Computed values

tetragonal MgHg2Te3 (space group I-4m2), (1 0 0)-oriented surface, film 9.2 angstroms in thickness | GGA-PBEsol | ionization potential 5.20 eV
orthorhombic CdHg4Se4Te (space group Imm2), (0 1 0)-oriented surface, film 6.7 angstroms in thickness | GGA-PBE | ionization potential 5.16 eV
hexagonal GeC (space group P-6m2), ultrathin sheet, 2-layer | rev-vdW-DF2 (remark: doubtful) | ionization potential 4.73 eV
perovskite MgGeO3, (0 0 1)-oriented surface, film 5.0 angstroms in thickness | GGA-PBEsol | ionization potential 6.21 eV